Task: estimate the r²SCAN result for Zr2Ir2Al (space group Immm).
Answer: mean atoms-in-molecules (AIM) basin volume for Zr 14.0 Å³, mean atoms-in-molecules (AIM) basin volume for Ir 27.2 Å³ and mean atoms-in-molecules (AIM) basin volume for Al 7.8 Å³

Q: What does r²SCAN give for cubic terbium iron phosphide TbFe4P12 (space group Im-3, #204)?
A: The elastic constant C11 is 347 GPa, the elastic constant C12 is 76.8 GPa and the elastic constant C44 is 123 GPa.

Q: What does r2SCAN+rVV10 give for hexagonal francium potassium arsenide Fr2KAs (space group P63/mmc, #194)?
A: The average net Bader charge per Fr atom is 0.58 e, the average net Bader charge per K atom is 0.71 e and the average net Bader charge per As atom is -1.88 e.

Task: estimate the r²SCAN result for monoclinic ordered BaPd3Sn0.5Ge0.5 (space group C2/m, #12).
Answer: per-atom electron population of the occupied Ba(5p) states 6.0, mean energy of the filled barium 5p states measured from the Fermi level -13.62 eV, per-atom electron population of the occupied Pd(4d) states 9.5, mean energy of the filled palladium 4d states measured from the Fermi level -2.86 eV, per-atom electron population of the occupied Sn(5s) states 1.4 and mean energy of the filled tin 5s states measured from the Fermi level -8.01 eV

Q: What does r²SCAN give for monoclinic sodium copper gold phosphide Na4CuAuP2 (space group C2/m, #12)?
A: The theoretical smallest direct gap is 0.80 eV and the theoretical electronic band gap Eg with SOC included is 0.60 eV.

Task: estimate the r²SCAN result for triclinic Pb(PF6)Br (space group P1, #1).
Answer: volume 17 Å³/atom

Task: estimate the r²SCAN result for BaRh6Ge3Si (space group P-6m2).
Answer: ε2 at 0.5 eV excluding the intraband (Drude) term 37, ε2 at 0.75 eV excluding the intraband (Drude) term 47, ε2 at 1 eV excluding the intraband (Drude) term 36, ε2 at 1.25 eV excluding the intraband (Drude) term 27, ε2 at 1.5 eV excluding the intraband (Drude) term 26 and ε2 at 2 eV excluding the intraband (Drude) term 24

Task: estimate the HSE result for triclinic C15H14N4O (space group P-1, #2).
Answer: theoretical smallest direct gap 4.46 eV and theoretical electronic band gap Eg with SOC included 4.44 eV